First-principles data

According to r2SCAN, the orthorhombic Li3RhH4 (041) surface in #63 has a surface energy γ of 0.48 J/m^2.

At the r2SCAN level, the orthorhombic ScCuZn (211) surface in #38 shows a surface energy γ of 1.56 J/m^2.

At the r2SCAN level, the monoclinic LaY3Sc4O12 (12-1) surface in #6 shows a surface energy γ of 1.32 J/m^2.

According to r2SCAN, the (10-13) surface of MgSb4Te7 in P-3m1 has a surface energy γ of 0.28 J/m^2.

At the r2SCAN level, the triclinic Ca32ZrTi7N32 (011) surface in #1 shows a surface energy γ of 1.14 J/m^2.

At the r2SCAN level, the orthorhombic GdAl4 (105) surface in #74 shows a surface energy γ of 1.22 J/m^2.

At the r2SCAN level, the hexagonal YHf3N4 (10-16) surface in #194 shows a surface energy γ of 2.04 J/m^2.

According to r2SCAN, the monoclinic Na2Cu4In3 (20-3) surface in #12 (remark: perhaps lowered by a distortion) has a surface energy γ of 0.30 J/m^2.

According to r2SCAN, the tetragonal TiSb2 (112) surface in #140 has a surface energy γ of 0.84 J/m^2.

At the r²SCAN+rVV10 level, the rhombohedral Sn3Se4 (0001) surface in #166 shows a surface energy γ of 0.17 J/m^2.

At the r2SCAN level, the orthorhombic La3AgN (100) surface in #62 shows a surface energy γ of 0.83 J/m^2.

According to r2SCAN, the orthorhombic LuPt2Si (110) surface in #62 has a surface energy γ of 1.56 J/m^2.

At the r²SCAN+rVV10 level, the rhombohedral Fe3CoGa (10-14) surface in #166 (remark: perhaps lowered by a distortion) shows a surface energy γ of 2.52 J/m^2.

At the r²SCAN+rVV10 level, the (100) surface of AgZnInTe3 in Cm (remark: may be polar) shows a surface energy γ of 0.48 J/m^2.

According to r2SCAN, the hexagonal Mg15Al (0001) surface in #187 has a surface energy γ of 0.59 J/m^2.

According to r²SCAN+rVV10, the cubic BiRhTe (201) surface in #198 has a surface energy γ of 1.18 J/m^2.

According to r²SCAN+rVV10, the B2 RhGa (110) surface in #221 has a surface energy γ of 1.59 J/m^2.

According to r²SCAN+rVV10, the monoclinic PdGa3(NO2)4(NO3)16 (11-2) surface in #5 (remark: perhaps lowered by a distortion) has a surface energy γ of 0.26 J/m^2.

At the r2SCAN level, the (30-2) surface of Sc2Ti3Ge4 in P21/c shows a surface energy γ of 1.68 J/m^2.

At the r2SCAN level, the triclinic Ba4Fe4O11 (1-12) surface in #1 (remark: may be polar) shows a surface energy γ of 0.85 J/m^2.

According to r²SCAN+rVV10, the FeB-type LaCu (211) surface has a surface energy γ of 1.17 J/m^2.

According to r2SCAN, the orthorhombic Mg2Rh3Al (100) surface in #65 has a surface energy γ of 1.87 J/m^2.

According to r2SCAN, the orthorhombic YGe3 (131) surface in #63 has a surface energy γ of 0.91 J/m^2.

At the r2SCAN level, the orthorhombic Al2SnO5 (110) surface in #63 shows a surface energy γ of 1.14 J/m^2.